First-principles data

## Ag2MnSe4Si (Pmn2_1, orthorhombic)
r²SCAN+rVV10 results
average Bader volume per Ag atom: 23.0 Å³
average Bader volume per Mn atom: 15.3 Å³
average Bader volume per Si atom: 8.6 Å³
average Bader volume per Se atom: 31.2 Å³

## Dy2Fe14Al3 intermetallic (R-3m, rhombohedral)
r2SCAN results
Bader partial charge averaged over Dy sites: 1.56 e
Bader partial charge averaged over Fe sites: -0.52 e
Bader partial charge averaged over Al sites: 1.41 e

## CaAg2ZrF8 (I-4)
r2SCAN results
4d-projected electron count per Ag site in the occupied bands: 9.9
occupied Ag 4d band center relative to the valence band maximum: -1.05 eV
4d-projected electron count per Zr site in the occupied bands: 1.4
occupied Zr 4d band center relative to the valence band maximum: -5.59 eV
2p-projected electron count per F site in the occupied bands: 5.7
occupied F 2p band center relative to the valence band maximum: -4.36 eV

## Ca3VPd12 (P4/mmm)
r2SCAN results
first-neighbor distance r(Pd–Pd): 2.70 Å
shortest V–Pd bond length: 2.70 Å
shortest Ca–Pd bond length: 2.85 Å

## Ca8Pt2Ag intermetallic (Cm, monoclinic)
r2SCAN results
Bader partial charge averaged over Ca sites: 1.14 e
Bader partial charge averaged over Pt sites: -3.35 e
Bader partial charge averaged over Ag sites: -2.39 e

## BaRh2Al3 intermetallic (Cmcm, orthorhombic)
r2SCAN results
plasma energy: 3.11 eV
rms electron group velocity at EF: 3.98 ×10⁵ m/s
ρ0 × λ: 21.8 ×10⁻¹⁶ Ω m²
ħω_p,min: 2.84 eV
Drude plasma energy (maximum over directions): 3.26 eV
resistivity–mean free path product along the best axis: 20.0 ×10⁻¹⁶ Ω m²

## Fe3CoRh12 intermetallic (P4/mmm, tetragonal)
r2SCAN results
3d-projected electron count per Fe site in the occupied bands: 6.4
occupied Fe 3d band center relative to the Fermi level: -3.66 eV
3d-projected electron count per Co site in the occupied bands: 7.5
occupied Co 3d band center relative to the Fermi level: -3.12 eV
4d-projected electron count per Rh site in the occupied bands: 8.3
occupied Rh 4d band center relative to the Fermi level: -2.90 eV

## C36H36N2Si2 (P-1, triclinic)
r²SCAN+rVV10 shifted to the HSE06 gap results
index of refraction at 42° to the b-axis for a wavelength of 589 nm: 1.73
589 nm refractive index along an indicatrix axis inclined at 26° to a: 1.98
589 nm refractive index for polarization 33° off the c-axis: 2.53

## BaCaPtSi3 (Fmmm)
r2SCAN results
absorptive part ε2 of the interband dielectric function averaged from 800 to 2500 nm: 19

## Rb2PbF6 (rubidium hexafluoroplumbate) (P-3m1, trigonal)
r²SCAN shifted to the HSE06 gap results
direct optical absorption onset E_onset at 1 μm⁻¹: 5.79 eV
computed energy difference ΔE (absorption onset minus band gap): 0.14 eV
direct optical absorption onset E_onset at 10 μm⁻¹: 6.12 eV
α_dir(589 nm): 0.00 per μm
theoretical maximum power conversion efficiency of a 0.5 μm thick solar cell from direct absorption: 0.0 %

## Ba2OSe (Cmc2_1, orthorhombic)
r²SCAN+rVV10 results
average Bader volume per Ba atom: 30.2 Å³
average Bader volume per O atom: 22.5 Å³
average Bader volume per Se atom: 44.2 Å³

## Y2SnSi (Amm2)
r2SCAN results
wavelength of the reflectance dip: 670 nm
reflectivity at the bottom of the spectral dip: 39 %

## Ga2Al5 intermetallic (R-3m, rhombohedral)
r2SCAN results
orbital-resolved DOS at EF for Ga 4s (eV⁻¹ per Ga atom): 0.11
orbital-resolved DOS at EF for Ga 4p (eV⁻¹ per Ga atom): 0.25
orbital-resolved DOS at EF for Al 3p (eV⁻¹ per Al atom): 0.26

## RaCoF4 (radium cobalt fluoride) (P2_1, monoclinic)
HSE06 results
magnitude of the largest Co magnetic moment within atomic spheres: 2.62 Bohr magnetons

## TiMn4Al3 (P4/mmm)
r2SCAN results
magnetic moment at the Ti site: -1.07 Bohr magnetons

## K3OsN3 (Cmcm)
r2SCAN results
cohesion energy calculated with SO coupling: 3.82 eV per atom

## Zr6MoRh intermetallic (I4/mmm, tetragonal)
r2SCAN results
unscreened Drude plasma energy: 4.00 eV
lowest unscreened intraband plasma energy over electric-field directions: 3.08 eV
ħω of the lowest plasmon: 16.45 eV
total solar absorptance of an opaque surface: 37 %
visible light transmission (VLT) through a 10 nm film: 17 %
width of the hyperbolic frequency range: 0.00 eV

## SrBiBS4 (C2/m)
r²SCAN+rVV10 results
splitting of the top two valence bands: 0.42 eV

## BaIn3Ga intermetallic (Cmcm, orthorhombic)
r2SCAN results
principal EFG component Vzz at the Ba site: 3.32 ×10²¹ V/m²
EFG asymmetry parameter η at the Ba site: 0.00
magnitude of the Ba quadrupole coupling constant: 19.0 MHz
highest Ba NQR frequency: 9.48 MHz
principal EFG component Vzz at the Ga site: -1.57 ×10²¹ V/m²
EFG asymmetry parameter η at the Ga site: 0.57

## Sr3MgSb2O9 (P-3m1)
r2SCAN results
principal EFG component Vzz at the Mg site: -0.21 ×10²¹ V/m²
EFG asymmetry parameter η at the Mg site: 0.00
magnitude of the Mg quadrupole coupling constant: 1.03 MHz
highest Mg NQR frequency: 0.308 MHz
principal EFG component Vzz at the Sb site: 5.18 ×10²¹ V/m²
EFG asymmetry parameter η at the Sb site: 0.00

## Zr2VMo3 (R-3m)
r2SCAN results
reflectivity (450 nm): 61 %
reflectivity (550 nm): 66 %
reflectivity (633 nm): 64 %
reflectivity (650 nm): 64 %

## CuO6TeZn2 (P2_1/c, monoclinic)
r2SCAN results
volume per atom: 10.7 A^3/atom

## TiNbRh2 (P4/mmm)
r2SCAN results
Re εr at 633 nm wavelength: -1.8
ε″(633 nm): 30

## BaIrSn5 (P4/mmm), 193Ir Mössbauer spectrum
r2SCAN results
isomer shift at Ir nuclei with respect to a metallic Ir absorber: -0.97 mm/s

## Ca2ZrRh3 intermetallic (Cmmm, orthorhombic)
r2SCAN results
orbital-resolved DOS at EF for Ca 3d (eV⁻¹ per Ca atom): 0.21
orbital-resolved DOS at EF for Zr 4d (eV⁻¹ per Zr atom): 0.53
orbital-resolved DOS at EF for Rh 4d (eV⁻¹ per Rh atom): 0.28

## CoCrO4 (cobalt chromate) (Pnma, orthorhombic)
r²SCAN+U results
pressure derivative of the band gap: -50.0 meV/GPa
computed dE_g/d ln V: 1.85 eV
computed change in the smallest direct energy gap per unit volumetric strain: 1.99 eV
relative change in magnetic moment per unit volumetric strain, (dM/M)/(dV/V): 0.01
modulus of hydrostatic compression: 36.9 GPa

## N8Si6Sr (Imm2, orthorhombic)
r2SCAN results
E_hull: 0.0 meV per atom
cohesion energy: 5.84 eV per atom
ρ: 3.47 g/cm3

## SrPtAu11 intermetallic (C2/m, monoclinic)
r2SCAN results
optical absorption per unit volume of a small spherical particle in water between 400 and 700 nm: 22 μm²/μm³
optical absorption per unit volume of a small spherical particle in water between 700 and 1350 nm: 4.7 μm²/μm³

## Mo3MnB4 (molybdenum manganese boride) (Pmm2, orthorhombic)
r2SCAN results
first-neighbor distance r(B–B): 1.83 Å
shortest Mn–B bond length: 2.22 Å
shortest Mo–B bond length: 2.29 Å

## C28H16Cu2F8N2O10 (P-1, triclinic)
r²SCAN+rVV10 results
effective mass of electrons: 19.00 m0

## Gd5Rh3 intermetallic (P6_3/mcm, hexagonal)
r2SCAN results
net magnetic moment μ: 4.62 μB per atom

## Rb2CuBr3 (Pnma)
r²SCAN+rVV10 results
b-axis hole mass mh,b: 2.5 m0
hole effective mass along [001]: 23 m0
m*h,a: 36 m0